Compound	Symmetry	Case	Functional	Computed smallest direct gap [eV]	expt.
tetragonal In2Al3PAs4	I-4m2	at 6 gigapascals	r2SCAN	1.564	-
rhombohedral bismuth triselenide	-	[0001] axis strained uniaxially by -4.5%	HSE06+D3(BJ)	0.360	unstrained Bi2Se3 (tetradymite, R-3m): band gap = 0.27 eV (298 K)
Sn3S2Se4	P3m1	-	optB88-vdW	0.580	-
cubic Be4Se3O	P-43m	-	N12-SX	2.677	-